clean Ge(001)-2×1, reaction GeH3Cl(g) → GeH3* + Cl* (dissociative adsorption; the two halves go to facing atoms of two dimer rows) at whichever two nearby dimer atoms give the lowest path (bare Ge and bare Ge), 2.56 nm² cell / r2SCAN+rVV10 / length of the newly formed Ge-Ge bond in the product: 2.43 Å / interatomic distance of the newly created Cl-Ge bond in the reaction product: 2.22 Å